Computed values

compound	system	method	remark	ΔEB^final(Ga 2p), screening term only, vs. the same atom without the defect [eV]
Al₂O₃ on In₃GaZn₂O₈ (both amorphous)	Ga atom (bonded to 6 O at 1.87 to 2.28 Å; 3.1 Å from the defect's centre; at the interface) at an O vacancy (charge 0; 2.8 Å into the amorphous In3GaZn2O8 from the interface) in a stack	PBEsol ΔSCF on HSE06 geometries	atoms' shifts narrowly missed their lab check; one small model of the interface; includes a wider rearrangement of the stack	0.02